crystal  case  method  remark  integrated IR absorption intensity per cell, polarised along the surface normal [km/mol]
otherwise H-terminated Si(110)  band of the bend of SiH bonded to two Cl and Si (the lower in wavenumber of 2 such; one mode per cell) at the reacting site after the step SiH2Cl2(g) → SiHCl2* + H* (at two bonded surface atoms (bare Si and bare Si)), supercell cross-section 1.3 nm²  r2SCAN+rVV10  not checked against measurements; this method's intensities are noisy on Si and Ge, and weak ones by twofold or more; the product may have lower forms  63
α-cristobalite SiO₂(101) surface with 4.9 single silanol groups per nm²  band of the O-H stretch of weakly hydrogen-bonded OH bonded to Si (2 modes per cell) at the reacting site before the step O-H* + SiMe2(NMe2)2 → O-SiMe(NMe2)2* + CH4, supercell cross-section 1.6 nm²  rev-vdW-DF2  not checked against measurements  33